Simulation summary

[PBEsol + Boltzmann transport] pristine, atomically flat bcc Mo(310), primitive surface cell (remark: the same calculation in r2SCAN missed its lab check): diffuseness 1 - p of electron scattering (share of drift momentum lost, 0 if specular) = 0.570, added resistivity times thickness per surface of a thick film (averaged over current directions) = 6.80 μΩ cm nm, added resistivity times thickness per surface of a thick film (current along [001]) = 7.01 μΩ cm nm, added resistivity times thickness per surface of a thick film (current along [1-30]) = 6.58 μΩ cm nm, diffuseness 1 - p of electron scattering (share of drift momentum lost, 0 if specular) (before relaxation) = 0.595, added resistivity times thickness per surface of a thick film (if it were fully diffuse) = 11.92 μΩ cm nm
[LAK + Boltzmann transport] Al-terminated θ-CuAl2(110) roughened by 0.25 monolayer of its own atoms on random lattice sites, mean of 2 samples, cut with its top layer 1.35 Å above the next (Al) layer, termination variant 1, 163 Å² surface cell (remark: the same calculation in r2SCAN missed its lab check on pure metals): diffuseness 1 - p of electron scattering (share of drift momentum lost, 0 if specular) = 0.840, added resistivity times thickness per surface of a thick film (averaged over current directions) = 11.29 μΩ cm nm, added resistivity times thickness per surface of a thick film (current along [001]) = 10.50 μΩ cm nm, added resistivity times thickness per surface of a thick film (current along [1-10]) = 12.08 μΩ cm nm